Simulation summary

r²SCAN run on YSc2GaN4 (space group C2/m) finished: electron effective mass = 0.30 mₑ
r²SCAN run on InAlO3 (space group P6_3/mmc), -0.75% equibiaxial strain in (0001) finished: electron effective mass = 0.30 mₑ
MS2 run on Mg3CdSe2Te2 (space group Pmmm) finished: electron effective mass = 0.16 mₑ
GGA-PBEsol run on cubic ZIS (space group Fd-3m) finished: electron effective mass = 0.12 mₑ
r²SCAN run on ScGe2SbTe5 (space group P3m1) finished: electron effective mass = 0.20 mₑ
rev-vdW-DF2 run on InGaAlP3 (space group Cm), -0.8% equibiaxial strain in (100) finished: electron effective mass = 0.35 mₑ
LDA run on Cs2Pb2Br5I (space group Cmmm) finished: electron effective mass = 0.18 mₑ
r²SCAN run on Si5GeN8 (space group Cc) finished: electron effective mass = 0.50 mₑ
r²SCAN run on chromium trioxide (space group Ama2) (remark: doubtful) finished: electron effective mass = 6.61 mₑ
MS2 run on KAlF4 (space group Cmmm) finished: electron effective mass = 0.57 mₑ
r²SCAN run on Sr2HfZrO6 (space group P4/m) finished: electron effective mass = 0.53 mₑ
GFN1-xTB (tight binding) run on SnSi4Ge5 (space group I-4), uniaxially strained by -1% along [001] finished: electron effective mass = 0.33 mₑ